Q: What does DD-RSH-CAM give for Na$_{3}$MnO$_{4}$ (I$\bar{4}$2m, #121)?
A: The magnetic moment is 0.2 μB/atom.

Q: What does r2SCAN give for Mn6Te5S (R3) (+1.6% uniaxial strain along [11-20])?
A: The magnetic moment is 0.0 μB/atom.

Task: estimate the PBEsol result for WIr$_{2}$Co (I4/mmm, #139).
Answer: magnetic moment 0.3 μB/atom

Q: What does r2SCAN give for Co$_{3}$Cd$_{2}$ (P4/mmm, #123)?
A: The magnetic moment is 1.0 μB/atom.

Q: What does PBEsol give for NaGdO$_{2}$ (R$\bar{3}$m, #166)?
A: The magnetic moment is 1.8 μB/atom.

Q: What does PBEsol give for Fe5Ga2Si (I4/mmm) (+1.5% biaxial strain in the (001) plane, other dimensions held)?
A: The magnetic moment is 0.3 μB/atom.

Task: estimate the PBEsol+U result for SrCrO$_{2}$ (P4/mmm, #123) ((100) plane strained biaxially by +2%).
Answer: magnetic moment 0.0 μB/atom

Task: estimate the HSE12s result for Co3Si (Pm-3m) (spins ferromagnetic).
Answer: magnetic moment 1.2 μB/atom

Task: estimate the LDA result for C14 ZrMn$_{2}$ (P6$_{3}$/mmc, #194) (spin-polarized, FM).
Answer: magnetic moment 0.3 μB/atom

Task: estimate the OFR2 result for CoNiCu$_{3}$ (Imm2, #44).
Answer: magnetic moment 0.4 μB/atom

Q: What does LDA+U give for NiF$_{3}$ (Pm$\bar{3}$m, #221) (remark: doubtful)?
A: The magnetic moment is 0.3 μB/atom.

Q: What does PBEsol give for NdGaO$_{3}$ (Pnma, #62) (+3% equibiaxial strain in (001), other strain components zero)?
A: The magnetic moment is 0.6 μB/atom.